LiHoF4 (P4/nbm) was studied in r2SCAN+rVV10 (remark: 4f moments left out), where its net magnetic moment equals 0.00 μB/atom. Experimentally, LiHoF4 (scheelite, I41/a) has a saturation moment per atom of 1.16 μB (4.2 K).
Within DFT (PBE), SbBO3 (R3) is found to have a net magnetic moment of 0.00 μB/atom.
Within r2SCAN+rVV10, Cs2Zn3SnAs4 (No. 132) is found to have a net magnetic moment of 0.00 μB/atom.
TlSiTe2 (No. 14) was studied in DFT (r2SCAN), where its net magnetic moment equals 0.00 μB/atom.
K2Mn4S5 (No. 12) was studied in DFT (r2SCAN), where its net magnetic moment equals 1.82 μB/atom.
MoSCl (No. 216) was studied in r2SCAN+rVV10, where its net magnetic moment equals 0.00 μB/atom.
Within r2SCAN+rVV10, Cs2CdIBr3 (No. 107) is found to have a net magnetic moment of 0.00 μB/atom.
Within r2SCAN+rVV10, BiAl4Se5 (P1) is found to have a net magnetic moment of 0.00 μB/atom.